{"formula": "amorphous 51Ta2O5-49Nb2O5 (mol%)", "xc": "r²SCAN+rVV10", "remark": "a learned potential made the glass", "volumetric mass density [g/cm^3]": 5.704, "Young's modulus [GPa]": 80.4, "average coordination number of the cations": 5.68, "average distance between bonded atoms [Å]": 1.959, "energy of formation [eV per atom]": -2.93}
{"formula": "a-Ge44As20Te36", "xc": "r²SCAN with HSE06's shift", "remark": "a learned potential made the glass; this method failed a lab check: Tauc gap, between like materials", "theoretical E_Tauc [eV]": 0.438}
{"formula": "a-Ge28S72", "xc": "r2SCAN meta-GGA", "remark": "a learned potential made the glass", "zero-frequency dielectric constant": 5.77}
{"formula": "amorphous Zn46In26Si15Mg13 oxide", "xc": "r²SCAN+rVV10", "remark": "a learned potential made the glass", "volumetric mass density [g/cm^3]": 5.176, "Young's modulus [GPa]": 102, "average coordination number of the cations": 4.60, "average distance between bonded atoms [Å]": 2.002, "energy of formation [eV per atom]": -2.04}
{"formula": "amorphous As29Se71", "xc": "r2SCAN meta-GGA", "remark": "a learned potential made the glass", "zero-frequency dielectric constant": 10.3}
{"formula": "amorphous 45.1SiO2-39.3MgO-15.6Al2O3 (mol%)", "xc": "r2SCAN meta-GGA", "remark": "a learned potential made the glass", "zero-frequency dielectric constant": 7.58}
{"formula": "amorphous 26.2Nb2O5-46.2ZrO2-15.4Y2O3-12.3Sc2O3 (mol%)", "xc": "r2SCAN meta-GGA", "remark": "a learned potential made the glass", "zero-frequency dielectric constant": 22.7}
{"formula": "Fe48Co26Al14Zr12 metallic glass", "xc": "r2SCAN meta-GGA", "remark": "a learned potential made the glass", "volumetric mass density [g/cm^3]": 7.103, "mean coordination number": 12.5, "average distance between bonded atoms [Å]": 2.664, "energy of formation [eV per atom]": -0.0507}
{"formula": "amorphous 77SiO2-23BaO (mol%)", "xc": "r2SCAN meta-GGA", "remark": "a learned potential made the glass", "zero-frequency dielectric constant": 6.76}
{"formula": "a-Hf0.43Zr0.35Al0.22O1.725N0.11", "xc": "r2SCAN meta-GGA", "remark": "a learned potential made the glass", "zero-frequency dielectric constant": 18.4}
{"formula": "amorphous 46Ta2O5-35SiO2-19TiO2 (mol%)", "xc": "r²SCAN+rVV10", "remark": "a learned potential made the glass", "volumetric mass density [g/cm^3]": 5.884, "Young's modulus [GPa]": 83.7, "average coordination number of the cations": 5.17, "average distance between bonded atoms [Å]": 1.881, "energy of formation [eV per atom]": -3.03}
{"formula": "amorphous Sb17Te83", "xc": "r²SCAN+D3", "remark": "a learned potential made the glass", "theoretical Eg (without band tails) [eV]": 0.78}
{"formula": "a-Ge30In12S58", "xc": "r²SCAN+rVV10", "remark": "a learned potential made the glass", "volumetric mass density [g/cm^3]": 3.659, "Young's modulus [GPa]": 31.6, "mean coordination number": 2.94, "average distance between bonded atoms [Å]": 2.377, "energy of formation [eV per atom]": -0.339}
{"formula": "amorphous 69.9ZnO-9.3In2O3-15.3WO3-5.5SnO2 (mol%)", "xc": "r²SCAN with HSE06's shift", "remark": "a learned potential made the glass", "n (λ = 633 nm)": 1.932}
{"formula": "amorphous 74SiO2-21.9CaO-4.2Al2O3 (mol%)", "xc": "r²SCAN with HSE06's shift", "remark": "a learned potential made the glass", "theoretical E_Tauc [eV]": 6.70, "n (λ = 633 nm)": 1.545}
{"formula": "amorphous 48TiO2-52TeO2 (mol%)", "xc": "r²SCAN+rVV10", "remark": "a learned potential made the glass", "volumetric mass density [g/cm^3]": 4.767, "Young's modulus [GPa]": 65.6, "average coordination number of the cations": 4.58, "average distance between bonded atoms [Å]": 1.934, "energy of formation [eV per atom]": -2.15}
{"formula": "a-As38Ge25Te37", "xc": "r²SCAN with HSE06's shift", "remark": "a learned potential made the glass; this method failed a lab check: Tauc gap, between like materials", "theoretical E_Tauc [eV]": 0.663}
{"formula": "a-Ge30Te53Se17", "xc": "r²SCAN with HSE06's shift", "remark": "a learned potential made the glass", "n (λ = 1550 nm)": 3.801}
{"formula": "amorphous Zn67In33 oxide", "xc": "r²SCAN+rVV10", "remark": "a learned potential made the glass", "volumetric mass density [g/cm^3]": 6.142, "Young's modulus [GPa]": 93.9, "average coordination number of the cations": 4.58, "average distance between bonded atoms [Å]": 2.056, "energy of formation [eV per atom]": -1.61}
{"formula": "amorphous 33.3In2O3-40SiO2-26.7WO3 (mol%)", "xc": "r²SCAN with HSE06's shift", "remark": "a learned potential made the glass", "theoretical E_Tauc [eV]": 4.11, "n (λ = 633 nm)": 1.866}
{"formula": "amorphous Hf54La46 oxynitride with 33% N", "xc": "r²SCAN with HSE06's shift", "remark": "a learned potential made the glass", "theoretical E_Tauc [eV]": 3.40, "n (λ = 633 nm)": 2.277}
{"formula": "amorphous 56.1BaO-27.3Bi2O3-16.5La2O3 (mol%)", "xc": "r²SCAN with HSE06's shift", "remark": "a learned potential made the glass", "theoretical E_Tauc [eV]": 3.31, "n (λ = 633 nm)": 2.058}
{"formula": "amorphous Al38Zr24Ta21Nb17 oxide", "xc": "r²SCAN with HSE06's shift", "remark": "a learned potential made the glass", "theoretical E_Tauc [eV]": 4.52, "n (λ = 633 nm)": 2.039}
{"formula": "amorphous Hf59La32Sr9 oxynitride with 30% N", "xc": "r²SCAN with HSE06's shift", "remark": "a learned potential made the glass", "theoretical E_Tauc [eV]": 3.57, "n (λ = 633 nm)": 2.243}
{"formula": "amorphous 46.7SnO2-17.3In2O3-16Ga2O3-20SiO2 (mol%)", "xc": "r²SCAN+rVV10", "remark": "a learned potential made the glass", "volumetric mass density [g/cm^3]": 5.735, "Young's modulus [GPa]": 113, "average coordination number of the cations": 5.28, "average distance between bonded atoms [Å]": 2.004, "energy of formation [eV per atom]": -2.00}
{"formula": "amorphous 50.3ZnO-11.7In2O3-20.1SnO2-17.9WO3 (mol%)", "xc": "r²SCAN with HSE06's shift", "remark": "a learned potential made the glass", "theoretical E_Tauc [eV]": 3.22, "n (λ = 633 nm)": 2.081}
{"formula": "a-Sb37P15Se26S22", "xc": "r²SCAN with HSE06's shift", "remark": "a learned potential made the glass", "n (λ = 1550 nm)": 3.364}
{"formula": "a-Si0.61Al0.39O1.182N0.415", "xc": "r2SCAN meta-GGA", "remark": "a learned potential made the glass", "zero-frequency dielectric constant": 6.95}
{"formula": "amorphous 53.1Ta2O5-23.9La2O3-23TiO2 (mol%)", "xc": "r2SCAN meta-GGA", "remark": "a learned potential made the glass", "zero-frequency dielectric constant": 20.5}
{"formula": "a-Si83N17 (2.321 g/cm3)", "xc": "r²SCAN with HSE06's shift", "remark": "a learned potential made the glass; this method failed a lab check: refractive index", "n (λ = 633 nm)": 3.884}
{"formula": "amorphous 91.9HfO2-4.3Nb2O5-3.8Ta2O5 (mol%)", "xc": "r2SCAN meta-GGA", "remark": "a learned potential made the glass", "zero-frequency dielectric constant": 19.5}
{"formula": "amorphous 78.6La2O3-21.4HfO2 (mol%)", "xc": "r2SCAN meta-GGA", "remark": "a learned potential made the glass", "zero-frequency dielectric constant": 25.8}